HSE06 run on CoF3 (cobalt(III) fluoride) [C2/c] finished: formation enthalpy = -2.25 eV atom⁻¹ [expt.: CoF3 (R-3c): formation enthalpy = -790.36 kJ/mol (298.15 K, fluorination reaction calorimetry)]
r2SCAN+rVV10 run on Bi2VTe5 [P4/mmm] finished: formation enthalpy = -0.13 eV atom⁻¹
r2SCAN+rVV10 run on FeScAlCrTe6 [P21/m] finished: formation enthalpy = -0.55 eV atom⁻¹
r2SCAN run on MoN2 [P-6m2] finished: formation enthalpy = -0.38 eV atom⁻¹
r2SCAN run on AlMo4N5 [Pm] finished: formation enthalpy = -0.69 eV atom⁻¹
r2SCAN+rVV10 run on CsEuMgF6 [Imma] finished: formation enthalpy = -3.74 eV atom⁻¹
r2SCAN run on Ag3GaSiO5 [P4/n] finished: formation enthalpy = -1.48 eV atom⁻¹
r2SCAN+rVV10 run on HfInPo [P21/m] finished: formation enthalpy = -0.37 eV atom⁻¹
r2SCAN+rVV10 run on ScTiSbO6 [Pbcn] finished: formation enthalpy = -2.85 eV atom⁻¹
r2SCAN+rVV10 run on HfAsTe [Immm] finished: formation enthalpy = -0.92 eV atom⁻¹
r2SCAN run on Y4ScRh6Ge6 [Im-3m] finished: formation enthalpy = -1.01 eV atom⁻¹
r2SCAN run on CuIn3Si2 [P63/mmc] finished: formation enthalpy = 0.19 eV atom⁻¹
r2SCAN+rVV10 run on Zr2Ag9As5 [P21/m], no spin finished: formation enthalpy = -0.29 eV atom⁻¹
r2SCAN run on VWSi2 [Pm] finished: formation enthalpy = -0.36 eV atom⁻¹
r2SCAN run on LaCr3Sn [P21/m] finished: formation enthalpy = -0.19 eV atom⁻¹
r2SCAN run on Cr2ZnGe [C2/m] finished: formation enthalpy = 0.18 eV atom⁻¹